First-principles data

HfIrCu<sub>2</sub> (P4/mmm), lattice fixed to that of HfIrRh<sub>2</sub>
functional: r²SCAN
density of states within about 0.2 eV of the Fermi level: 0.676 states/eV per atom
mean Fermi velocity: 3.746 10⁵ m/s
Drude plasma energy (mean over directions): 4.745 eV
Drude plasma energy (in the basal plane): 5.287 eV
Drude plasma energy (along c): 3.409 eV
resistivity times mean free path, ρλ (mean over directions): 10.31 10⁻¹⁶ Ω m²

Sb4S5 (P21), at 3 GPa
functional: r2SCAN+D3(BJ)
volume: 25 Å³/atom

W<sub>2</sub>Ru (Cmmm)
functional: OFR2
theoretical band gap: 0.0 eV

Ti<sub>2</sub>NbPt (Fm-3m)
functional: GGA-PBEsol
phonon-limited resistivity at 300 K: 29 μΩ cm

LiMgLaPd<sub>2</sub> (I-4m2)
functional: OFR2
volume: 20 Å³/atom

ZrVAg (P4/nmm), P = 2.5 GPa
functional: LDA
volume: 16 Å³/atom

ordered LiAl<sub>0.5</sub>In<sub>0.5</sub>Se<sub>2</sub> (I-4)
functional: r2SCAN+D4
theoretical smallest direct gap: 2.773 eV

Ti8Mo2CuNi (I4/mmm)
functional: HSE
density of states within about 0.4 eV of the Fermi level: 1.041 states/eV per atom

ordered Sc<sub>0.5</sub>In<sub>0.25</sub>Ga<sub>0.25</sub>N (C2/m)
functional: GGA-PBEsol
volume: 11 Å³/atom

Ti<sub>3</sub>Ir<sub>2</sub>Pt (P4/mmm), biaxially strained by -2.4% in the (001) plane
functional: GGA-PBEsol
theoretical band gap: 0.0 eV

CsAgAlF<sub>6</sub> (C2)
functional: SevenNet-l3i5 (machine-learned potential)
remark: doubtful; without LO-TO splitting
top optical phonon: 507 cm-1

CdBe<sub>7</sub>S<sub>5</sub>Se<sub>3</sub> (P3m1), biaxially strained by +0.5% in the (0001) plane
functional: r²SCAN
static permittivity: 8

Zr<sub>2</sub>TaRu<sub>6</sub>Sn<sub>3</sub> (Cmmm)
functional: PET-OMAD-S (machine-learned potential)
energy of formation: -0.4 eV/atom

Mg<sub>3</sub>Pt<sub>2</sub>Au (P4/mmm)
functional: PET-OMat-S (machine-learned potential)
lowest optical phonon at the zone centre (negative if imaginary): 57.72 cm⁻¹

LaYSe<sub>3</sub> (Pnma)
functional: mBEEF
volume: 29 Å³/atom

HgGaS<sub>2</sub> (I4/mcm)
functional: r²SCAN
density: 6.128 g/cm³
mean distance to the nearest neighbour: 2.452 Å
lattice constant a: 7.793 Å
lattice constant c: 5.969 Å
mean distance from the Hg site to its 6 nearest neighbours: 2.953 Å

ordered Na<sub>1.25</sub>Li<sub>0.75</sub>S (Pm)
functional: MACE-MPA-0+D3(BJ) (machine-learned potential)
remark: doubtful: the cell and its end members may not have kept one structure
energy of mixing from Li2S and Na2S in the Pnma structure: 8.116 meV/atom

ordered AlAs<sub>0.25</sub>Sb<sub>0.75</sub> (Amm2)
functional: GGA-PBEsol
energy of formation: -0.2 eV/atom

high-temperature BaSiO<sub>3</sub>
functional: MACE-MPA-0 (machine-learned potential)
volume: 17 Å³/atom

AgBC<sub>4</sub>N<sub>4</sub> (P-43m)
functional: r2SCAN+D3(BJ)
volume: 19 Å³/atom

Mg2NbO3 (C2/m)
functional: GGA-PBEsol
energy of formation: -2.4 eV/atom

ZnSiGeO<sub>5</sub> (C2/c)
functional: r²SCAN
highest zone-centre vibration of the computed cell: 931.0 cm⁻¹

Co<sub>5</sub>Al<sub>4</sub>Ge (P4/mmm)
functional: LDA
net moment: 0.1 μB/atom

Pd3Rh (Pm-3m), on the lattice of Pd3Ag
functional: MACE-MPA-0 (machine-learned potential)
remark: without LO-TO splitting
top optical phonon: 170 cm-1